With DFT (PBEsol), we obtain for A15 V3Al (ferromagnetically ordered) a magnetic moment of 0.0 μB/atom.